According to r2SCAN+rVV10, a surface Zr atom (bonded to 6 O, and to C of the adsorbate; 1.6 Å below the adsorbate-free surface's top heavy atom) beside intact adsorbed CO on ZrO₂(1̄11) (monoclinic, hydroxylated, bridging OH at 4.5 nm⁻²) (at a coverage of 0.75/nm²) has a shortest bond length Zr-O of 2.01 Å, a longest bond length Zr-O of 2.32 Å and a bond length Zr-C (to the adsorbate) of 2.60 Å.